Calculated properties

## (010) marcasite iron ditelluride surface (space group No. 58), 9.2-Å-thick slab
PBEsol results
remark: doubtful
mean NN distance: 2.464 Å
extent of the slab's atomic coordinates along the surface normal: 8.063 Å
smallest interatomic separation: 2.397 Å

## cubic Ag3Pd (space group No. 221), neutral vacancy on the silver sublattice, 32 atoms per supercell
PBE results
density of states within about 0.4 eV of the Fermi energy: 0.296 states/eV per atom

## (10-10) trigonal TaMoN2 surface (space group No. 164), 7.4-Å-thick slab
PBE results
density of states within about 0.2 eV of the Fermi energy: 0.386 states/eV per atom

## (10-10) anti-NiAs-type niobium nitride surface, 10.3-Å-thick slab
PET-OMAD-S (machine-learned potential) results
specific surface energy: 1.94 J/m2

## monoclinic MoRu2IrO8 (space group No. 6)
MS2 results
net magnetization: 0.09 Bohr magnetons per atom

## rhombohedral Ti2CO (space group No. 166), neutral vacancy on the carbon sublattice, 28-atom cell, chemical potentials of the pure elements
PET-OMAD-S (machine-learned potential) results
energy of formation: 2.29 eV

## BAs (space group P63/mmc), sheet, 5 layers
r2SCAN results
electron affinity (EA): 5.10 eV

## cubic TiCo4Al (space group No. 216), lead at the aluminum position, 1 out of 4
PBEsol results
density of states within about 0.4 eV of the Fermi energy: 1.292 states/eV per atom
spin polarisation in the vicinity of the Fermi level: -23.03 %
maximum site-projected spin moment: 0.502 μB